Within r2SCAN+rVV10, one H2 molecule in a-Si:H with 10 at.% H (H₁₂Si₁₀₈ model) (at one cell's bottleneck, centred 2.23 Å from the nearest atom of the undisturbed glass, closest contact H to Si 2.25 Å, at the transition state) (remark: a learned potential made the glass; for the intact gas, which may also react with the glass; the gas only turns or shifts at the saddle; the barrier is only a lower bound for its path) is found to have a sum of the net Bader charges of the molecule's atoms of -0.14 e, a guest molecule bond length of 0.766 Å, a maximum host-atom displacement of 0.40 Å and a strain energy of the glass network of 0.30 eV.
layered hexagonal AlN alloyed with Ca and Hf (8.33% and 8.33% of the cation sublattice, respectively), flat layers imposed (stress-free, one quasi-random Al40Ca4Hf4N48 cell) was studied in r2SCAN+rVV10 (remark: not checked against measurements), where its energy above the wurtzite phase equals 190.8 meV per formula unit.
Within PBE0-D3(BJ)//ωB97X-D3(BJ), the appearance of I⁺ from gaseous InI₂ under electron impact (co-products: InI + 2 e⁻) (remark: not checked against measurements) is found to have a 0 K thermochemical limit for the reaction of 11.48 eV.
Within rev-vdW-DF2, TaCpN adsorbed on N-terminated ε-TaN(10-11) (remark: this method missed its lab check) is found to have an E_f (vs. Ta(s), CH₄(g), NH₃(g), H₂(g)) of 2.52 eV.